| Formula | Symmetry | Method | Result |
|---|---|---|---|
| zirconium carbide Zr3C2 | R-3m, No. 166 | r2SCAN meta-GGA | unit-cell parameter a 3.340 Å; lattice parameter c 24.40 Å; crystallographic density D_x 6.289 g/cm³; average nearest-neighbor distance ⟨d_NN⟩ 2.291 Å; shortest interatomic distance d_min 2.266 Å |
| Hf5Ru6Sn intermetallic | Immm, No. 71 | r2SCAN meta-GGA | unit-cell parameter a 4.555 Å; unit-cell parameter b 6.452 Å; lattice parameter c 13.69 Å; crystallographic density D_x 13.35 g/cm³; average nearest-neighbor distance ⟨d_NN⟩ 2.775 Å; shortest interatomic distance d_min 2.771 Å |